Calculated properties

a nonpolar o-phase (Pbcn) Hf₀.₅Zr₀.₅O₂ (011) film with 8 layers of metal ions and vacuum on both sides (indices based on a 4.9 × 5.7 × 5.2 Å unit cell, layered Hf/Zr ordering, 3 adsorbed H₂O per face, 38 Å² surface cell) was studied in r2SCAN+rVV10 (remark: not checked against measurements; sensitive to the arrangement of H), where its magnitude of the difference between its faces' vacuum levels equals 0.24 eV and its change in ionisation energy from the bare film (from the bulk band edge, mean of both faces) equals -1.24 eV.